Simulation summary

compound & space group & system & functional & remark & result \\
\hline
MnCoGe & P63/mmc & Ru substituting for Co, 1 in 12 & PBEsol+DMFT & - & largest lasting moment of a d shell in the paramagnet 2.798 μB; largest instantaneous moment of a d shell 3.127 μB \\
CuAg₃Bi₂O₆ & Pc, No. 7 & - & DFT (PBEsol) & - & volume 14.6 Å³/atom \\
PdAu₂Cu₂Zn₂ & C2/m, No. 12 & - & BEEF-vdW & - & density of states within about 0.4 eV of the Fermi level 0.299 states/eV per atom \\
ScHf₆N₈ & Fm3̄m, No. 225 & neutral V_Hf, calculated in a cell of 30 atoms & MVS & - & density of states within about 0.4 eV of the Fermi level 0.085 states/eV per atom \\
NbIr₇ & Fm3̄m, No. 225 & neutral V_Nb, calculated in a cell of 32 atoms & DFT (r2SCAN) & - & density of states within about 0.4 eV of the Fermi level 0.758 states/eV per atom \\
(112̄0)-oriented B₄P₂AsSb surface & R3m, No. 160 & film 8.4 angstroms in thickness & HISS & - & ionization potential 5.65 eV \\
BiSb3Te6 & Pm & sheet, 1 layer & r²SCAN+D3(BJ) & - & ionization potential 5.19 eV \\
Ti3Mo13 & Amm2 & - & DFT (PBEsol) & - & density of states within about 0.4 eV of the Fermi level 0.615 states/eV per atom \\
In₃Bi₃Se₃S₅ & P1, No. 1 & - & DFT (r2SCAN) & - & formation energy -0.47 eV/atom \\
(001)-oriented SrTiF₆ surface & Fm3̄m, No. 225 & film 12.8 angstroms in thickness & HISS & - & calculated smallest direct gap 7.911 eV \\
Ta₂MoRh₉ & P4/mmm, No. 123 & neutral V_Rh (site 2 of 4), 48-atom supercell, elemental reference states & SevenNet-l3i5 (machine-learned potential) & - & formation energy 1.80 eV \\
In₈Te₄Se₃S & Pm, No. 6 & neutral V_In (site 6 of 8), calculated in a cell of 32 atoms & r²SCAN+D3(BJ) & - & mean outward shift of the defect site's first shell of neighbours 0.087 Å; largest shift of a host atom 0.821 Å \\
TaPt₂ & I4/mmm, No. 139 & - & hybrid DFT (HSE06) & - & density of states within about 0.4 eV of the Fermi level 0.296 states/eV per atom \\
(010)-oriented MgZn₂S₂Te surface & Imm2, No. 44 & film 10.2 angstroms in thickness & HSE12 & - & electron affinity 3.31 eV \\
RbKNaLiTe₂ & Pmm2, No. 25 & - & TASK & doubtful & hole mass (harmonic mean over directions) 1.226 m_e \\
(101̄0)-oriented Sc₃RuPt₂ surface & P3̄m1, No. 164 & film 3.9 angstroms in thickness & hybrid DFT (HSE06) & doubtful & work function 3.66 eV \\
Ca3Ag2Zn & P4/mmm & - & DFT (PBEsol) & - & bulk modulus 40 GPa \\
HgMg2ZnTe4 & Pmm2 & - & DFT (PBEsol) & - & mean distance from Mg to its 4 nearest neighbours 2.777 Å \\
YAgSSe & P21 & - & MACE-MPA-0+D3(BJ) (machine-learned potential) & - & shear modulus (Hill average) 29.70 GPa; Young's modulus (Hill average) 77.05 GPa; Poisson's ratio (Hill average) 0.297; longitudinal speed of sound in a polycrystal 4.240 km/s; transverse speed of sound in a polycrystal 2.278 km/s; elastic Debye temperature 268.9 K \\
(101)-oriented Ru₄CoAl₅ surface & P4/mmm, No. 123 & film 11.6 angstroms in thickness & MACE-MPA-0 (machine-learned potential) & - & surface energy 2.63 J/m2 \\
(100)-oriented HfMn₂P₂ surface & I4/mmm, No. 139 & film 7.6 angstroms in thickness & r²SCAN+rVV10 & doubtful: the run may have ended in a false, metastable or unconverged electronic or spin state & work function 4.41 eV \\
Cd₂CuP₂O₈ & P1̄, No. 2 & - & PBEsol+DMFT & - & largest lasting moment of a d shell in the paramagnet 0.861 μB; largest instantaneous moment of a d shell 0.938 μB \\
(001)-oriented Zn₂ZrF₈ surface & C2/m, No. 12 & film 12.8 angstroms in thickness & PET-MAD-S 1.6 (machine-learned potential) & - & surface energy 0.18 J/m2 \\
stannite-type Cu₂ZnGeS₄ & - & P_Zn, substitution level 1/4 & r²SCAN+rVV10 & - & calculated gap between filled and empty levels 0.000 eV \\